Simulation summary

## otherwise H-terminated Si(110), band of the antisymmetric Si-Cl stretch of Cl bonded to Si (one mode per cell) at the reacting site after the step SiHCl3(g) → SiHCl2* + Cl* (at two bonded surface atoms (bare Si and bare Si)), 1.3 nm² cell
GGA-PBEsol results
remark: the product may have lower forms
ν̃_harm: 552 cm⁻¹

## hydroxylated α-cristobalite SiO2(101) (single silanols, 4.9 OH/nm²), band of the umbrella of CH3 bonded to C (one mode per cell) at the reacting site after the step O-H* + Si(nPr)(OMe)3 → O-Si(nPr)(OMe)2* + MeOH, 1.6 nm² cell
r²SCAN+rVV10 results
remark: such values missed their lab check in r2SCAN+rVV10; the product may have lower forms
ν̃_harm: 1395 cm⁻¹